Calculated properties

1. CdCu₄S₅ (R3m): PET-MAD-S 1.6 (machine-learned potential) lowest optical phonon at the zone centre (negative if imaginary) 31.69 cm⁻¹
2. Hf3N2S3 (P-62m): PET-OMAD-S (machine-learned potential) lowest optical phonon at the zone centre (negative if imaginary) -161.6 cm⁻¹
3. GeSb2SeTe3, sheet, +4% biaxial strain in its plane: DFT-PBEsol lowest optical phonon at the zone centre (negative if imaginary) 27.79 cm⁻¹
4. Ge₅Si₄Sn (I4̄m2): DFT (LDA) lowest optical phonon at the zone centre (negative if imaginary) 57.31 cm⁻¹
5. CN₃Nb₂Ta₂ (P6̄m2): SevenNet-l3i5 (machine-learned potential) lowest optical phonon at the zone centre (negative if imaginary) 79.38 cm⁻¹
6. CrGeSeTe (R3m): MACE-MPA-0 (machine-learned potential) lowest optical phonon at the zone centre (negative if imaginary) 62.99 cm⁻¹
7. thorium dodecaboride (Fm3̄m), at 10 GPa: DFT-r2SCAN lowest optical phonon at the zone centre (negative if imaginary) 264.7 cm⁻¹
8. Cl₈SbTa (P2): PET-OMAD-S+D3(BJ) (machine-learned potential) lowest optical phonon at the zone centre (negative if imaginary) 22.32 cm⁻¹
9. Al₂NP (P3m1), +1% (0001) biaxial strain: DFT-PBEsol lowest optical phonon at the zone centre (negative if imaginary) 146.2 cm⁻¹
10. AlInP₂ (P3m1): DFT-PBE lowest optical phonon at the zone centre (negative if imaginary) 75.40 cm⁻¹, mean electronic relative permittivity 9.253
11. YGa2BN4 (Pm): PET-OMAD-S (machine-learned potential) lowest optical phonon at the zone centre (negative if imaginary) -439.9 cm⁻¹
12. B2 AgMg (Pm3̄m), uniaxial ε_[110] = +3%, ε⊥ = 0: PET-OMAD-S (machine-learned potential) lowest optical phonon at the zone centre (negative if imaginary) 185.4 cm⁻¹